Simulation summary

tin dioxide, (100)-oriented film, ca. 11 Å thick, outermost oxygen exchanged for selenium by DFT (PBEsol) => electron work function 5.34 eV
W-Cu compound WCu (Cmme), (110) slab, 10.2 Å thick film by DFT (PBE) => electron work function 4.37 eV
titanium nickel silicide TiNiSi4 (R-3m), (11-20) slab, 3.6 Å thick film by DFT (PBEsol) => electron work function 4.35 eV
chromium(001) (Im-3m), 7.0 Å thick film by rev-vdW-DF2 (remark: doubtful) => electron work function 4.37 eV; vs measured: Cr (Im-3m): work function = 4.6 eV (clean surface)
L12 Fe3Pt(111), 8.6 Å thick film by DFT (PBE) => electron work function 4.82 eV
magnesium iridium silicide MgIr2Si (Fm-3m), (110) slab, 4.2 Å thick film by DFT (PBEsol) => electron work function 4.45 eV
manganese iron boride MnFeB8 (P2/m), (110) slab, 10.0 Å thick film by DFT-LDA (remark: doubtful) => electron work function 5.21 eV
cubic sodium bismuthide(110), 16.1 Å thick film by PBEsol+D3(BJ) => electron work function 3.36 eV
gold monosulfide, (10-10)-oriented film, ca. 10 Å thick, outermost sulfur exchanged for oxygen by DFT (PBEsol) => electron work function 5.78 eV
lanthanum hexaboride(111) (Pm-3m), 11.9 Å thick film by DFT-LDA => electron work function 4.28 eV; vs measured: work function = 2.9 eV (single crystal, (111) face, thermionic and retarding methods)
rock salt hafnium nitride(001), 9.0 Å thick film by r2SCAN meta-GGA => electron work function 2.17 eV; vs measured: HfN (Fm-3m): work function = 3.7 eV
FeCoNi (I4mm), (100) surface, 6.1 Å film by BLYP => electron work function 3.75 eV